First-principles data

Crystal & Symmetry & Case & Theory & Nearest-neighbor Si-P distance (charge state -1) [Å] & Nearest-neighbor Si-P distance (charge state -2) [Å] \\
\hline
ordered In0.25Al0.75P & P-43m, cubic & Si interstitial, atomically ordered alloy & r2SCAN & 2.25 & 2.25 \\